Computed values

| formula | symmetry | system | functional | remark | highest zone-center phonon [cm-1] |
|---|---|---|---|---|---|
| Ru2AgCu3 | Amm2 | - | DFT (PBEsol) | without LO-TO splitting | 238 |
| trigonal Hg2Mg2S3Se | P3m1 | cell parameters taken from Mg2Cd2S3Se | DFT (PBEsol) | without LO-TO splitting | 354 |
| WV5N3 | P3m1 | - | MACE-MPA-0 (machine-learned potential) | without LO-TO splitting | 514 |
| rhombohedral CrV4 | R-3m | +0.75% shear, axes [11-20] and [0001] | DFT (PBEsol) | without LO-TO splitting | 280 |
| Rb2TaSI5 | I4mm | on the lattice of Rb2TaSBr5 | PET-OMAD-S (machine-learned potential) | without LO-TO splitting | 472 |
| Sn3TeSe8 | R-3m | +1.5% shear strain between [11-20] and [0001] | rVV10 | without LO-TO splitting | 222 |
| orthorhombic Mg5S2Se3 | Imm2 | - | PET-MAD-S 1.6 (machine-learned potential) | without LO-TO splitting | 373 |
| rhombohedral Al3CuGaInO8 | R3m | -0.5% biaxial strain parallel to (0001) | hybrid DFT (HSE06) | without LO-TO splitting | 793 |
| monoclinic discandium trisulfide (Sc2S3) | C2/c | - | DFT (r2SCAN) | without LO-TO splitting | 360 |
| Mg2La | Fd-3m | - | hybrid DFT (HSE06) | without LO-TO splitting | 289 |
| BaCu2TiO3Se | P1 | - | DFT (r2SCAN) | without LO-TO splitting | 712 |
| tetragonal AlIr2SiSr2 | P4mm | - | DFT (PBEsol) | without LO-TO splitting | 357 |